Calculated properties

| Formula | Space group | System | Theory | Mean outward shift of the defect site's first shell of neighbours [Å] | Largest shift of a host atom [Å] |
|---|---|---|---|---|---|
| trigonal Cd3ZnS2Te2 | P3m1, trigonal | neutral Cd vacancy (V_Cd) (site 3 of 3), 32-site supercell | r2SCAN | -0.102 | 0.309 |
| triclinic Cd6SeTe5 | P1, triclinic | neutral Te vacancy (V_Te) (site 4 of 5), 24-site supercell | HSE06 | -0.124 | 0.983 |
| triclinic In5Al2Sb7 | P1, triclinic | neutral Sb vacancy (V_Sb) (site 1 of 4), 28-site supercell | r2SCAN | -0.290 | 0.805 |
| BaAu2O2 | I41/amd | neutral Au vacancy, 30-atom cell | r2SCAN | 0.273 | 0.614 |